DFT results

| compound | space group | theory | result |
|---|---|---|---|
| YMnO4 | I41/amd | DFT-PBE | net magnetization 0.0 μB per atom |
| BaC2 | C2/c | hybrid DFT (HSE06) | calculated minimum direct band gap 3.26 eV |
| Mn2GeTe3 | P63/mmc | r²SCAN+rVV10 | ΔHf -0.4 eV atom⁻¹ |
| Na4Fe3As4 | P-42m | DFT-PBE | V/N 20 Å³ per atom |